Computed values

| Compound | Symmetry | System | Method | Remark | Result |
|---|---|---|---|---|---|
| hexagonal CaVB4 | P6/mmm, hexagonal | (11-20)-oriented surface, 6.1 Å slab | r²SCAN | - | density of states within about 0.2 eV of the Fermi level 0.366 states/eV per atom |
| tetragonal Nb8Sn | I4/mmm, tetragonal | (100)-oriented surface, 9.8 Å slab | HSE06 | - | density of states within about 0.2 eV of the Fermi level 0.845 states/eV per atom |
| cubic NbMo3 | Fm-3m, cubic | (110)-oriented surface, 11.2 Å slab | LDA | doubtful | density of states within about 0.2 eV of the Fermi level 0.787 states/eV per atom |
| Au4Ag | C2/m | (110) surface, 6.9 Å film | r2SCAN+SOC | - | density of states within about 0.2 eV of the Fermi level 0.270 states/eV per atom |
| ScTa2Ga4 | I4/mmm | (101) surface, 12.6 Å film | r2SCAN-L | - | density of states within about 0.2 eV of the Fermi level 0.549 states/eV per atom |
| tetragonal ZrMo4 | I4/m, tetragonal | (100)-oriented surface, 10.7 Å slab | HSE06 | - | density of states within about 0.2 eV of the Fermi level 0.654 states/eV per atom |
| tetragonal CuSn4 | P4/nbm, tetragonal | - | LDA | - | density of states within about 0.2 eV of the Fermi level 0.404 states/eV per atom |
| V8Ir | I4/mmm | (110) surface, 18.8 Å film | optPBE-vdW | - | density of states within about 0.2 eV of the Fermi level 1.133 states/eV per atom |
| hexagonal TaMoSi | P-62m, hexagonal | (10-10)-oriented surface, 6.0 Å slab | PBEsol | - | density of states within about 0.2 eV of the Fermi level 0.631 states/eV per atom |
| tetragonal SrCo4Ge6 | I-42m, tetragonal | (001)-oriented surface, 12.8 Å slab | SG4 | - | density of states within about 0.2 eV of the Fermi level 0.529 states/eV per atom |
| triclinic Au3Ge2 | P-1, triclinic | (110)-oriented surface, 8.9 Å slab | HSE06 | doubtful | density of states within about 0.2 eV of the Fermi level 0.274 states/eV per atom |
| Fe5Ir | P4/mmm | (101) surface, 8.0 Å film | r²SCAN | - | density of states within about 0.2 eV of the Fermi level 0.631 states/eV per atom; spin polarisation near the Fermi level -44.67 %; largest spin moment on one atom 3.306 μB |